When SrNi2AsN (space group Cmcm) is calculated with r2SCAN with spin–orbit coupling, the orbital moments (spins along [1 0.17 0], Ni) is 0.034 μB.
We ran r²SCAN on Pt5HgP (space group P4/mmm) and found that its field gradient Vzz (Hg) is 5.56 ×10²¹ V/m², its field gradient's asymmetry (Hg) is 0.00, its quadrupole coupling size (Hg) is 52.1 MHz and its highest NQR line (Hg) is 26.0 MHz.